r²SCAN+rVV10 run on boron at the coincidence interface joining Mo(110) to a graphene bilayer, most stable interstitial site, one solute atom per 1.12 nm², matched at 16:22 surface cells, rotated by 6.2°, graphene strained by -0.1% and -2.6% (remark: not checked against measurements; an idealized interface, with no sites tried inside the graphene) finished: segregation energy from an interstitial site in bulk Mo (negative if bound) = -2.15 eV